Calculated properties

The (10-11) surface of CaMg3 [P63/mmc] (11.8 Å film) was studied in MS-PBEl (remark: doubtful: it includes the strain energy of another functional's geometry), where its surface energy γ equals 0.64 J/m2.
Within GGA-PBEsol, a neutral S vacancy defect (site 4 of 4) in Sc$_{5}$S$_{7}$ [No. 12] (36-atom cell, Sc-rich) is found to have a defect formation enthalpy ΔH$_{f}$ of 0.28 eV.
The (100) facet of Ga$_{2}$Zn$_{2}$Y [No. 139] (12.1 Å film) was studied in r²SCAN, where its near-Fermi-level density of states (DOS, window half-width ≈ 0.2 eV) equals 0.345 states/eV per atom.
Cd on the Al site in TaAlCaO$_{5}$ [No. 15] (1 in 4) was studied in B3PW91, where its computed maximum gap around the Fermi energy equals 3.866 eV, its computed E$_{LUMO}$ − E$_{HOMO}$ equals 1.004 eV, its total spin magnetic moment of the cell equals 1 Bohr magnetons and its highest spin magnetic moment among all atomic sites equals 0.297 Bohr magnetons.